1. interstitial H near the interface of Si3N4 on the polar faces of GaN, 1.0 Å into the amorphous Si3N4 from interface 1, the Ga face, (0001), of GaN against Si3N4, bonded to 1 N at charge +1, bonded to 1 Si at charge -1: TASK (remark: one site in one model; the defect moves or rebonds away from this site; the same calculation in HSE06 missed its lab check) transition level above valence band of GaN (+1/-1) 2.35 eV
2. indium zinc oxide (amorphous, 2 In per 1 Zn), Zn atom (bonded to 5 O; 3.85 Å from the defect) at interstitial H (charge +1; as a hydroxyl; nearest metals Zn at 2.4 Å, In at 2.6 Å, In at 2.8 Å, In at 2.8 Å and In at 3.4 Å): DFT-r2SCAN (remark: such values missed their lab check; a learned potential made the glass; includes a lasting rearrangement of the glass) quadrupole coupling C_Q of ⁶⁷Zn -15.6 MHz, field-gradient asymmetry η 0.39
3. subsurface N_i in CuAl2(001) (θ phase, Al termination), nitrogen overlayer of 9.6 atoms/nm² (7 per cell), most loosely bound atom at its most stable interstitial site 2.15–5 Å deep, others left adsorbed: BEEF-vdW on rescaled rev-vdW-DF2 geometries (remark: the same calculation in rev-vdW-DF2 missed its lab check on pure metals; the layer reconstructs the surface, and other reconstructions may be lower; a whole plane shifted sideways, so it may depend on the slab's size; metastable, as a structure with another adatom moved lies lower; reference state: metastable, as a structure with another adatom moved lies lower) energy relative to N on the surface -0.29 eV
4. gaseous SiBrI, name: bromoiodosilylene: binary-encounter-Bethe (BEB) theory on G0W0 levels//ωB97X-D3(BJ) (remark: not checked against measurements) electron energy at the peak of the ionization cross section 54 eV
5. a regular Si-Si bond with added 2 Cl near the interface of nitrided SiO2 on Si(001), 1.2 Å into the Si from interface 1: DFT-HSE06 (remark: one site in one model; this method missed its lab check) isotropic Si-29 hyperfine coupling of the atom with the most spin (charge state +1) -142.1 MHz
6. InAlP2 (P-4m2) with Mg on 3.12% of the In sites (3.4×10²⁰ cm⁻³), ordered alloy, periodic array of neutral dopants, at the undoped r2SCAN lattice, no spin-orbit coupling: TASK on r2SCAN geometries (remark: the same calculation in HSE06 missed its lab check) optical effective mass along c (undoped host with as many holes in rigid bands) 0.680 m_e, optical effective mass perpendicular to c (undoped host with as many holes in rigid bands) 0.540 m_e
7. a shorted capacitor of polar (Pca21) Hf0.5Zr0.5O2 (001) between Si-ended CoSi2(001) electrodes, 8 cation planes thick, ordered alloy, fluorite-type CoSi2 strained to fit the film, abrupt single-domain model, polarization counted from cubic fluorite, with 1/2 O added for each outermost cation at its top interface, polarized away from the top interface: RPBE on r2SCAN+rVV10 geometries (remark: not checked against measurements; the electrode is strained by up to 5.1%) shift of the top interface's electron barrier from the stoichiometric interface's 0.92 eV
8. reaction of SiHCl2N(CH3)2 with HCl to form SiCl3N(CH3)2 and H2 in the gas phase: ωB97X-D3(BJ) Si-H distance (reacting bond in the first reactant) 1.47 Å, Si-H Mayer bond order (reacting bond in the first reactant) 0.95, Hirshfeld charge on the Si in the first reactant 0.37 e, H-Cl distance (reacting bond in the second reactant) 1.28 Å, H-Cl Mayer bond order (reacting bond in the second reactant) 0.99
9. Ru(C6H6)(tmm) adsorbed on Ru(0001) precovered with 7.5 CO per nm², 1.59 nm² cell, tmm: trimethylenemethane: rev-vdW-DF2 (remark: this method missed its lab check on clean surfaces) adsorption energy (negative if bound) -1.92 eV, change in adsorption energy from the clean surface (positive if weaker) -0.18 eV
10. hexagonal GaN, N self-interstitial next to substitutional Sc on the Ga site, energetically preferred configuration in each charge state: DFT-HSE06 (remark: not checked against measurements) transition level above valence band (+1/0) 1.39 eV, pressure coefficient of the transition level's height above the valence band (+1/0) -10 meV/GPa, pressure coefficient of the transition level's depth below the conduction band (+1/0) 48 meV/GPa
11. an isolated pair of neutral Re and Ir atoms, lowest electronic state found, relative to the separate atoms: scalar-relativistic r2SCAN (remark: not checked against measurements) interaction energy (1 Å apart) 292.9 eV
12. rocksalt PbSe in No. 225, substitutional Ba on the Pb site, using elemental reference phases for the atomic chemical potentials: r2SCAN+rVV10 with HSE06 band edges (remark: not checked against measurements) formation energy with Fermi level in mid gap -3.27 eV, most stable charge with Fermi level in mid gap 0.00 e
13. amorphous mixed oxide of indium, gallium and zinc in the atomic proportions 1:2:1, In atom (neighbours O at 2.05, 2.07, 2.07 and 2.14 Å; nearest metal Zn at 3.00 Å; 3.61 Å from the defect) at an O vacancy holding one H (charge 0; as H on metal; the missing O was bonded to 1 In and 2 Ga; nearest metals Ga at 1.8 Å, Ga at 2.3 Å, Ga at 3.1 Å, In at 3.4 Å and Ga at 3.5 Å): DFT-r2SCAN (remark: a learned potential made the glass; this form is never the stable one in HSE06) net s spin on the atom (in its PAW sphere) 0.001 electrons, net p spin on the atom (in its PAW sphere) 0.000 electrons, net d spin on the atom (in its PAW sphere) 0.000 electrons
14. low-cristobalite SiO2(101) with 4.9 single silanol groups per square nanometre, reaction O-WCl4* + AlEt3 → O-WEtCl3* + AlEt2Cl (ligand swap with a co-reactant; following O-H* + WCl5 → O-WCl4* + HCl; the grafted W is bonded to one O and one OH of the surface), 1.63 nm² supercell: RPBE//r2SCAN+rVV10 (remark: not checked against measurements; a lower path may exist) activation barrier (from the adsorbed state) -0.02 eV, transition-state energy (relative to the separated reactants) 0.08 eV, reverse barrier (from the adsorbed products) 0.75 eV, overall barrier (largest rise from any state to a later one, desorption included) 0.10 eV
15. Mg-doped, O-deficient tetragonal HfO2 (P42/nmc) with Mg on 6.25% of cation sites and compensating vacancies on 3.12% of O sites, in-plane cell vectors of the polar phase's (001) plane scaled by -2% biaxial strain, own orientation of lowest energy, one special quasi-random Hf30Mg2O62 cell: DFT (LDA) (remark: the same calculation in r2SCAN+rVV10 missed its lab check; the tetragonal cell is distorted, and is tetragonal only on average) mean static permittivity (at fixed strain) 28.8, static permittivity normal to the film (at fixed strain, with its fourfold axis along the film's normal) 20.8, lowest principal static permittivity (at fixed strain) 20.5, middle principal static permittivity (at fixed strain) 30.5, highest principal static permittivity (at fixed strain) 35.5
16. InGaZnO4 in P2/m, Co on Ga's site, Ga and Zn ordered in rows, charge -1, spin 3/2, about Cs symmetry, nucleus: Ga with 5 O at 1.85 to 2.20 Å, 3.31 Å from the atom with the most spin, mean of 2 alike: DD-PBE0 on HSE06 geometries (remark: the sign means little, as η is near 1) quadrupole coupling eQVzz/h of ⁶⁹Ga -16.1 MHz
17. aqueous cleavage of the Si-H bond of Si(OSiH3)(SiH3)2-H (a cluster model of silicon's native oxide) by acid hydrolysis with H3O⁺, reactants plus 3 explicit H2O, etchant conc. 1 M, direct non-adduct route: LC-ωPBE-D3(BJ)/SMD//B3LYP-D4 (remark: this method missed its lab check; probably too high, as the hydronium must stay beside the bond) Gibbs energy of the reactant complex relative to the separated reactants (25 °C) 43.0 kJ/mol, Gibbs energy of the product complex relative to the separated reactants (25 °C) -22.6 kJ/mol
18. germanium vacancy (V_Ge) near the interface of SiO2 with (001)-oriented Si0.5Ge0.5 biaxially strained to match silicon, at a depth of 6.4 Å in the Si0.5Ge0.5 from interface 1, with 2 Ge + 2 Si as nearest neighbors: HISS (remark: one site in one model; a nearby site is lower; a lower state of another sort isn't counted; the defect moves or rebonds away from this site; the same calculation in HSE06 missed its lab check) effective correlation energy U (charge -3) 0.33 eV
19. orthorhombic HfO2 in No. 29, substitutional Y on the Hf site, charge 0, spin 1/2, about C1 symmetry, nucleus: Y with 7 O at 2.15 to 2.43 Å, part of the defect, 4.67 Å from the atom with the most spin: r2SCAN on HSE06 geometries (remark: a lower, rearranged state exists; the defect's images may have set the spin's place; the electron may be partly the host's own; the isotropic part lacks core polarization) isotropic ⁸⁹Y hyperfine coupling a -2.27 MHz, axial ⁸⁹Y hyperfine coupling b (A∥ = a + 2b) -1.77 MHz
20. 4H-SiC, substitutional Sc on the Si site next to substitutional Cl on the C site, 4H polytype, charge -1, spin 1/2, on the hexagonal site of C and the quasi-cubic site of Si, about C1 symmetry, nucleus: Si with 4 C at 1.88 to 1.89 Å and 1 Si at 2.63 Å, 2.63 Å from the atom with the most spin: PBEsol on HSE06 geometries net spin on the atom (in its Voronoi cell) 0.052 electrons
21. second transition state for aqueous HF2⁻ cleaving the Si-Si bond of the Si model cluster SiF3-Si(OH)3, 3 further explicit waters, etchant at 1 mol/L, associative path; at this point: Si-F forms and H transfer: ωB97M-V/SMD//B3LYP-D4 Si-Si Wiberg bond order (bond to the leaving group) 0.80, intrinsic atomic orbital charge on the central Si 1.60 e, intrinsic atomic orbital charge on the leaving Si 1.41 e, Si-F Wiberg bond order (forming bond) 0.14
22. a single W adatom on Rh(111) with a quarter monolayer of N: DFT-PBEsol (remark: the added element's arrangement is assumed) distance to the nearest N atom (at its lowest site) 1.91 Å, height above the clean surface's outermost atom (at its lowest site) 0.87 Å, Bader charge (at its lowest site) 1.76 e, magnitude of its Hirshfeld spin moment (at its lowest site) 0.00 μB
23. HF-adsorbed rutile SnO2(110) (surface density 1.6 HF nm⁻², no preadsorbed species), removal of one surface atom as H2O(g), 1.29 nm² supercell: r2SCAN+rVV10 (remark: not checked against measurements; an upper bound; sensitive to the slab's thickness) removal energy (at the easiest site found, with any ligands taken from the surface) 4.27 eV
24. HfO2/SiO2 on Si0.75Ge0.25(001) strained to Si, Si dangling bond (backed by one Ge, one O and one Si) with added S (charge +1; at the Si0.75Ge0.25/SiO2 interface at the channel's upper face; nearest its centre are S at 1.0 Å, Si at 1.0 Å and O at 2.3 Å) in a stack: PBEsol on HSE06 geometries (remark: atoms' shifts narrowly missed their lab check; one small model of the interface; the alloy is an ordered stand-in; the defect has rebonded away from its first site) initial-state O 1s binding-energy shift caused by the defect (one atom 3.9 Å from the defect's centre) 0.12 eV, initial-state Si 2p binding-energy shift caused by the defect (one atom 4.0 Å from the defect's centre) 0.07 eV, initial-state Si 2p binding-energy shift caused by the defect (one atom 4.1 Å from the defect's centre) 0.13 eV, initial-state O 1s binding-energy shift caused by the defect (one atom 4.1 Å from the defect's centre) 0.54 eV, initial-state Si 2p binding-energy shift caused by the defect (one atom 4.3 Å from the defect's centre) 0.06 eV